Calculated properties

DFT-r2SCAN gives Ti2Cr3Fe (space group R-3m) a local magnetic moment on Ti of -0.38 Bohr magnetons and a local magnetic moment on Fe of 2.08 Bohr magnetons. DFT-r2SCAN gives Mg2MnCr3S8 (space group R-3m) a local magnetic moment on Mn of 3.85 Bohr magnetons and a local magnetic moment on Cr of 2.79 Bohr magnetons. r2SCAN+rVV10 gives NaCu2NpCl8 (space group P-1) a local magnetic moment on Cu of -0.36 Bohr magnetons and a local magnetic moment on Np of 2.85 Bohr magnetons. DFT-r2SCAN predicts that Ti6Fe5Ni (space group Cmmm) has a local magnetic moment on Ni of 0.58 Bohr magnetons. r2SCAN+U gives VO2 (space group Pca2_1) a local magnetic moment on V of 0.84 Bohr magnetons. r2SCAN+U predicts that RbLi2CeBr6 (space group R-3) has a local magnetic moment on Ce of 1.01 Bohr magnetons. DFT-r2SCAN predicts that Zr2Cu3Al (space group P6_3/mmc) has a local magnetic moment on Zr of 0.64 Bohr magnetons and a local magnetic moment on Cu of 0.07 Bohr magnetons. r2SCAN+rVV10 predicts that C30H16Cl2CuN4O4 (space group P-1) has a local magnetic moment on Cu of 0.61 Bohr magnetons and a local magnetic moment on Cl of 0.09 Bohr magnetons. DFT-r2SCAN predicts that Ta2V11 (space group R-3m) has a local magnetic moment on Ta of -0.05 Bohr magnetons. DFT-r2SCAN gives Sr2Ni2GeN (space group Immm) a local magnetic moment on Ni of 0.36 Bohr magnetons, a local magnetic moment on Ge of 0.04 Bohr magnetons and a local magnetic moment on N of 0.21 Bohr magnetons. DFT-r2SCAN gives Ca2CoNi2As3 (space group Immm) a local magnetic moment on Co of 0.78 Bohr magnetons. DFT-r2SCAN gives ScMn2Sn2 (space group I4/mmm) a local magnetic moment on Sc of -0.08 Bohr magnetons, a local magnetic moment on Mn of 3.92 Bohr magnetons and a local magnetic moment on Sn of -0.08 Bohr magnetons. DFT-r2SCAN predicts that CuCr5S8 (space group F-43m) has a local magnetic moment on Cu of -0.14 Bohr magnetons. DFT-r2SCAN gives Fe14AlGe (space group Cmmm) a local magnetic moment on Al of -0.15 Bohr magnetons and a local magnetic moment on Ge of -0.11 Bohr magnetons. r2SCAN+U+rVV10 predicts that InVBr4 (space group C2/m) has a local magnetic moment on In of -0.28 Bohr magnetons and a local magnetic moment on V of 2.49 Bohr magnetons. r2SCAN+U gives Cu3ZnF7 (space group R3m) a local magnetic moment on Cu of 0.55 Bohr magnetons. DFT-r2SCAN gives FeCoGeSi (space group P2_1) a local magnetic moment on Fe of 1.23 Bohr magnetons, a local magnetic moment on Co of 0.39 Bohr magnetons, a local magnetic moment on Ge of -0.05 Bohr magnetons and a local magnetic moment on Si of -0.05 Bohr magnetons. r2SCAN+U+rVV10 predicts that NaCu2MnBr6 (space group C2/c) has a local magnetic moment on Cu of -0.27 Bohr magnetons and a local magnetic moment on Mn of 4.45 Bohr magnetons. DFT-r2SCAN gives MnPdAs (space group P-62m) a local magnetic moment on Mn of 4.12 Bohr magnetons. DFT-r2SCAN predicts that Ti2CoB2 (space group P4/mbm) has a local magnetic moment on Co of 1.30 Bohr magnetons. DFT-r2SCAN gives Sc5Ge2Bi (space group I4/mcm) a local magnetic moment on Ge of -0.04 Bohr magnetons and a local magnetic moment on Bi of -0.05 Bohr magnetons. DFT-r2SCAN gives Ac6TcO12 (space group R-3) a local magnetic moment on Tc of 0.57 Bohr magnetons. r2SCAN+rVV10 predicts that Cs2LiPuAt6 (space group Fm-3m) has a local magnetic moment on Pu of 4.97 Bohr magnetons. r2SCAN+U gives Cs2GeVF6 (space group Fm-3m) a local magnetic moment on V of 2.30 Bohr magnetons.